Calculated properties

- CdCN2 in R-3m, Lu substituting for Cd, 1 in 13: HSE06 calculated largest energy gap near the Fermi level 3.498 eV, calculated gap between the highest occupied and lowest unoccupied levels 0.000 eV
- In2AlPAs2 in P-3m1: HSE06 electronic DOS in a window of about ±0.4 eV centered on the Fermi energy 0.369 states/eV per atom
- Ta3Ga2N in P4132, (001) surface, 3.5 Å film: PBEsol calculated bandgap 0.00 eV
- Sr5Ca2 in C2/m, La substituting for Ca, 1 in 8: r2SCAN cell length a 13.28 angstrom, lattice constant b 5.918 angstrom, unit-cell parameter c 9.426 angstrom, mean distance between the dopant and its 12 nearest neighbours 4.174 angstrom, change in cell volume per atom -0.477 %
- Ti5CuNi2 in I4/mmm: r2SCAN (remark: doubtful: the cell and its end members may not have kept one structure) energy of mixing ΔE_mix (reference states: Ti5Ni3 and Ti5Cu3, both in space group Im-3m) 4.862 meV atom⁻¹
- Pt2CuGa in I4/mmm, (100) surface plane, 7.9-Å-thick slab: HSE06 work function φ 4.88 eV
- TiTaCr4 in F-43m, substitutional zirconium impurity at the titanium site (Zr_Ti), site fraction 1/4: PBEsol ΔE_sub 0.43 eV
- Ca2AgZn3Sn4 in C222, substitutional lead impurity at the tin site (Pb_Sn) (site 2 of 3), site fraction 1/12: r²SCAN+SOC electronic DOS in a window of about ±0.4 eV centered on the Fermi energy 0.234 states/eV per atom
- PdAu5InSb in Amm2: PBEsol density ρ 15.37 g/cm^3, nearest-neighbor distance averaged over all atoms 2.877 angstrom, cell length a 4.762 angstrom, lattice constant b 5.793 angstrom, unit-cell parameter c 10.40 angstrom, average distance between Pd and its 12 nearest neighbours 2.930 angstrom
- Ti3NbMo2Al4 in P1: PBEsol cell volume per atom 15.7 Å^3/atom
- NbGe2 in P6422, (0001) surface, 9.0 Å film: HSE12 electronic DOS in a window of about ±0.2 eV centered on the Fermi energy 0.552 states/eV per atom
- NiBiTe in P3m1, (11-20) surface plane, 4.0-Å-thick slab: PBEsol+DMFT max. long-lived d moment (PM state) 0.163 Bohr magnetons, largest instantaneous d-electron local moment 0.984 Bohr magnetons, quasiparticle mass enhancement factor m*/mb 1.379
- In6GaAs6Sb in Cm, substitutional tellurium impurity at the arsenic site (Te_As) (site 2 of 6), site fraction 1/18: r²SCAN+D3(BJ) (remark: doubtful) ΔE_sub 0.26 eV
- KBPO4F in Cc, neutral phosphorus-site vacancy (V_P), 48-atom host supercell: DD-RSH-CAM (remark: doubtful) calculated largest energy gap near the Fermi level 7.847 eV
- rubidium hexafluorohafnate in P-3m1, substitutional calcium impurity at the rubidium site (Ca_Rb), site fraction 1/6: WC calculated largest energy gap near the Fermi level 6.346 eV, calculated gap between the highest occupied and lowest unoccupied levels 0.000 eV
- CoAg2Cu in R3m: PBEsol (remark: without LO-TO splitting) highest-frequency Γ mode without LO–TO splitting 252 cm⁻¹
- 1T-ZrTe2 in P-3m1: r²SCAN+D3(BJ) electronic DOS in a window of about ±0.4 eV centered on the Fermi energy 0.249 states/eV per atom
- SrAu3In3 in Pmmn, neutral interstitial boron (B_i), 28-atom host supercell: r2SCAN electronic DOS in a window of about ±0.4 eV centered on the Fermi energy 0.327 states/eV per atom
- ordered K0.4Li0.6Br in C2/m, (010) surface plane, 6.3-Å-thick slab: r2SCAN VBM depth below vacuum 6.10 eV
- cadmium iodide in P-3m1, 2D slab, 4 layers thick: r²SCAN+D3(BJ) electron affinity (EA) 3.85 eV
- BaNi2Ge in P6_3/mmc, (10-10) surface plane, 3.6-Å-thick slab: HSE06 (remark: doubtful: it includes the strain energy of another functional's geometry) surface energy σ 1.24 J m-2
- α-PbO2-type germanium dioxide in Pbcn, substitutional phosphorus impurity at the germanium site (P_Ge), site fraction 1/8: r2SCAN ΔE_sub 2.18 eV
- HgZn3STe3 in P3m1, (11-20) surface plane, 4.2-Å-thick slab: HSE06 calculated Eg (direct) 3.172 eV
- Mg4SeSTe2 in I-4: PET-OMat-S (machine-learned potential) shear modulus (VRH average) 13.69 GPa, E_VRH 36.82 GPa, maximum zone-centre vibrational frequency of the computational cell 302.5 cm⁻¹, energy of mixing ΔE_mix (reference states: Mg2SeTe and Mg2STe, both in space group I-42d) 1.171 meV atom⁻¹, ν_VRH 0.345, speed of sound (longitudinal, polycrystalline) 4.202 km/s